Computed values

Formula; System; Functional; Result
polar o-Hf₀.₅Zr₀.₅O₂ with 6.25% of the cations replaced by Ti; (111)-oriented film at 0% biaxial strain, single Hf₁₅Zr₁₅Ti₂O₆₄ special quasirandom structure; r²SCAN+rVV10; "effective coordination number of Ti 5.9; mean bond length of Ti 2.015 Å; effective coordination number of Hf 6.8; mean bond length of Hf 2.130 Å; effective coordination number of Zr 6.7; mean bond length of Zr 2.142 Å"
tetragonal (P42/nmc) ZrO2 with Ti on 6.25% of the cation sites; clamped to the polar phase's (111) plane at +1% biaxial strain, in its own lowest orientation, one quasi-random Zr30Ti2O64 cell; r²SCAN+rVV10; "effective coordination number of Ti 4.7; mean bond length of Ti 1.925 Å; effective coordination number of Zr 6.4; mean bond length of Zr 2.141 Å; effective coordination number of O 3.1; mean bond length of O 2.123 Å"
monoclinic (P21/c) HfO2 with Ti on 6.25% of the cation sites; clamped to the polar phase's (001) plane at +3% biaxial strain, in its own lowest orientation, one quasi-random Hf30Ti2O64 cell; r²SCAN+rVV10; "effective coordination number of Ti 5.4; mean bond length of Ti 1.997 Å; effective coordination number of Hf 6.6; mean bond length of Hf 2.128 Å; effective coordination number of O 3.4; mean bond length of O 2.122 Å"